NbS2 (niobium disulfide), two-dimensional structure, two monolayers in the same orientation, sulfur above sulfur by DFT (LDA) -> electron work function 6.2 eV
TaS2 (tantalum disulfide), two-dimensional structure by r2SCAN+D3(BJ) -> electron work function 5.1 eV
NbSSe, two-dimensional structure, parallel bilayer, Se-on-S stacking by PBE+D3(BJ) (remark: doubtful) -> electron work function 5.9 eV